DFT results

Cs replacing K in potassium sodium manganese chloride (K2NaMnCl6) in I4/m (1-in-6 replacement) was studied in HLE17 (remark: doubtful), where its net magnetic moment of the simulation cell (spin only) equals 4 Bohr magnetons and its largest single-site spin moment (m_max) equals 4.032 Bohr magnetons.